DFT results

crystal	space group	case	functional	remark	result
tetragonal BeLi<sub>2</sub>Te<sub>2</sub>	I-42d, tetragonal	-	r2SCAN	-	volume 21.7 Å³ per atom
LiInSi	F-43m	-	r2SCAN+rVV10	-	volume 20.1 Å³ per atom
tetragonal LaSr<sub>2</sub>	P4/nmm, tetragonal	spin-orbit: if heavy	r2SCAN	-	logarithmic mean energy of the phonons that couple in r2SCAN, with any correction for spin-orbit coupling 5.9 meV; London penetration depth without defects in r2SCAN, with any correction for spin-orbit coupling 107 nm; coherence length without defects in r2SCAN, with any correction for spin-orbit coupling 515 nm; product of λ and the phonons' mean square energy in r2SCAN, with any correction for spin-orbit coupling 26 meV²
Cs4Pr2Se3S4	P2	gap: HSE06, wavelength: 589, thickness: 500	r2SCAN with independent particles and HSE06's gap, where absorption reaches 1 per μm	by direct transitions alone, 0.21 eV above the indirect gap	photon energy at which absorption reaches 1 per μm 2.07 eV